When tetragonal NiUB4 in I4/mmm is calculated with r2SCAN, the formation enthalpy is -0.53 eV per atom. We ran r2SCAN+rVV10 on orthorhombic Ge4S9 in Pca2_1 and found that its formation enthalpy is -0.36 eV per atom. When cubic Zn2PtTi in Fm-3m is calculated with r2SCAN, the formation enthalpy is -0.52 eV per atom. We ran r2SCAN on rhombohedral Ga3Ni4Y2 in R-3m and found that its formation enthalpy is -0.44 eV per atom. When Zr2Be2In in P4/mbm is calculated with r2SCAN, the formation enthalpy is -0.35 eV per atom. We ran r2SCAN+rVV10 on orthorhombic VIr2Te2 in Pnma and found that its formation enthalpy is -0.29 eV per atom. We ran r2SCAN+rVV10 on monoclinic In2Se5 in C2 and found that its formation enthalpy is -0.44 eV per atom. We ran r2SCAN+rVV10 on hexagonal LuCl3 in P6_3/mmc and found that its formation enthalpy is -2.50 eV per atom. In experiments on LuCl3 (C2/m), the formation enthalpy is -227.9 kcal/mol (298 K). We ran r2SCAN on tetragonal Ru3Ge in P4/mmm and found that its formation enthalpy is 0.03 eV per atom. When tetragonal CoLaSb2 in P4/nmm is calculated with r2SCAN, the formation enthalpy is -0.73 eV per atom. We ran HSE06 on tetragonal GaGeSbO6 in P4_2nm and found that its formation enthalpy is -1.66 eV per atom. We ran r2SCAN on trigonal PbGe2O6 in P-31m and found that its formation enthalpy is -1.54 eV per atom.